First-principles data

gaseous FeCl2⁺ (cation of: iron dichloride) was studied in ωB97M-V//ωB97X-D3(BJ), where its ground-state spin multiplicity (2S + 1) equals 6.